DFT results

Crystal & Symmetry & Method & Result \\
\hline
CsPuTe₂ (cesium plutonium telluride) & R3̄m, rhombohedral & r²SCAN+rVV10 & hole mass (in the ab plane) 0.26 m_e; hole mass (along c) 2.6 m_e \\
Mn₂InCr₃Se₈ (manganese indium chromium selenide) & R3̄m, rhombohedral & r²SCAN & hole mass (in the ab plane) 1.4 m_e; hole mass (along c) 1.2 m_e \\
C9H12BrN3O4S & P-1 & r²SCAN+rVV10 & hole mass (along a) 1.4 m_e; hole mass (at 6° from the normal to the ac plane) 19 m_e \\
Fe₂P₂O₇ & P2₁/c, monoclinic & r²SCAN+U & hole mass (at 3° from c) 25 m_e; hole mass (at 3° from the normal to the bc plane) 32 m_e \\
RbDySnCl₆ (rubidium dysprosium tin chloride) & P312, trigonal & r²SCAN+rVV10 & hole mass (in the ab plane) 6.6 m_e; hole mass (along c) 8.8 m_e \\
K3Tl3ZnF8 & R-3m & r²SCAN & hole mass (in the ab plane) 13 m_e; hole mass (along c) 12 m_e \\
Ba₂Co(PO₄)₂ & P2₁/c, monoclinic & r²SCAN+U & hole mass (normal to the bc plane) 41 m_e \\
Rb₃Cr₂PuSe₆ (rubidium chromium plutonium selenide) & C2/m, monoclinic & r²SCAN+rVV10 & hole mass (at 17° from [101]) 4.3 m_e; hole mass (at 7° from [10−1]) 14 m_e; hole mass (along b) 14 m_e \\
CsHgF₄ (cesium mercury fluoride) & C2/c, monoclinic & r²SCAN & hole mass (along c) 4.2 m_e; hole mass (along b) 5.7 m_e \\
LiTl₂GaI₄ (lithium thallium gallium iodide) & P2/m, monoclinic & r²SCAN+rVV10 & hole mass (along b) 0.27 m_e; hole mass (at 9° from c) 0.33 m_e; hole mass (at 9° from the normal to the bc plane) 0.43 m_e \\
CsBiCr₂O₈ (cesium bismuth chromium oxide) & P3̄, trigonal & r²SCAN & hole mass (in the ab plane) 5.6 m_e; hole mass (along c) 9.4 m_e \\
SrCaAg2F6 & P21/c & r²SCAN & hole mass (along b) 3.6 m_e; hole mass (along a) 8.9 m_e \\
LiMn(AsO₄)(CO₃) & P2₁, monoclinic & r²SCAN+U & hole mass (along b) 5.0 m_e; hole mass (along c) 14 m_e; hole mass (normal to the bc plane) 18 m_e \\
Ni₃TeO₆ & R3, rhombohedral & r²SCAN+U & hole mass (in the ab plane) 5.0 m_e; hole mass (along c) 15 m_e \\
RbTlCaBr₆ (rubidium thallium calcium bromide) & P3̄1c, trigonal & r²SCAN+rVV10 & hole mass (in the ab plane) 8.8 m_e; hole mass (along c) 9.1 m_e \\
CoTcO₄Cl & P1̄, triclinic & r²SCAN+U+rVV10 & hole mass (at 5° from b) 1.3 m_e; hole mass (at 13° from [101]) 12 m_e \\